Calculated properties

Within CCSD(T)//ωB97X-D3(BJ), the formation of RuCl3 and CH3Cl from RuCl4 and CH3 via gas-phase abstraction (remark: the same calculation in ωB97M-V missed its lab check on activation energies; a ground state's spin is unsure; its basis overbinds saddles with such heavy atoms, so the barrier is probably too low) is found to have an enthalpy of the doublet transition state relative to the separated reactants at 298 K of -55.9 kJ/mol.